First-principles data

r2SCAN gives GaCrS3 (Pnma) an elastic constant (C44) of 23.4 GPa, an elastic constant (C55) of 35.0 GPa and an elastic constant (C66) of 22.9 GPa.

r2SCAN predicts that MgAlSi (Pnma) has an elastic constant (C44) of 30.4 GPa, an elastic constant (C55) of 48.4 GPa and an elastic constant (C66) of 45.4 GPa.